m-HfO2, H in an interstitial position (H_i), most stable configuration of each charge state by r2SCAN (remark: not checked against measurements) → relaxation volume in charge state -1 with the Fermi level at the valence band maximum 4.2 Å^3, relaxation volume of the defect with charge -1, electron chemical potential at the CBM 3.3 Å^3, dE_f/dε_∥ ((001) biaxial strain, tension positive, charge state -1, E_F = E_VBM) -85 meV/%, dE_f/dε (uniaxial stress ∥ [100], tensile ε > 0, q = -1, E_F = E_VBM) -90 meV/%
4H-SiC, Ta in an interstitial position (Ta_i), most stable configuration of each charge state by DD-r²SCAN (remark: not checked against measurements) → relaxation volume in charge state +3 with the Fermi level at the valence band maximum 18.2 Å^3, relaxation volume of the defect with charge +3, electron chemical potential at the CBM 19.6 Å^3, dE_f/dε_∥ ((001) biaxial strain, tension positive, charge state +3, E_F = E_VBM) -494 meV/%, strain derivative of the defect formation energy for uniaxial stress along [100] (tensile strain positive), charge state +3, E_F at the VBM, minimum over defect orientations -213 meV/%, formation energy change per unit tensile strain under [100] uniaxial stress, highest value over orientations, q = +3, E_F at the valence band maximum -189 meV/%
CaF2-type NiSi2, Ni-site Zn (Zn_Ni) by RPBE (remark: not checked against measurements) → relaxation volume 12.1 Å^3, rate of change of formation energy with (001) in-plane biaxial tensile strain -60 meV/%, formation energy change per unit tensile strain under [100] uniaxial stress -18 meV/%
ZnO, vacancy–F defect pair (Vac_Zn–F_O), most stable configuration of each charge state by HSEsol (remark: not checked against measurements) → relaxation volume in charge state 0 4.3 Å^3, formation energy sensitivity to equibiaxial tensile strain in the (001) plane for the defect with charge 0, ∂E_form/∂ε -53 meV/%, strain derivative of the defect formation energy for uniaxial stress along [100] (tensile strain positive), charge state 0, minimum over defect orientations -23 meV/%, rate of change of the formation energy with uniaxial-stress tensile strain along [100], q = 0, highest value over orientations -2 meV/%